DFT results

Compound, Functional, Remark, log₁₀ of the forward rate constant k_f (s⁻¹) at 200 °C, log₁₀ of the forward rate constant k_f (s⁻¹) at 300 °C, log₁₀ of the forward rate constant k_f (s⁻¹) at 400 °C, "log₁₀(k_−1/s⁻¹), reverse step, per site with θ = 1 for each reacting adsorbate, T = 300 °C"
"loss of one Cl atom from adsorbed SiHCl to the surface, forming SiH* and Cl*, on Si-terminated NiSi2(111)", harmonic transition-state theory on r2SCAN+rVV10//rev-vdW-DF2, the same calculation in rev-vdW-DF2 missed its lab check on barriers, 9.5, 10.1, 10.4, 6.8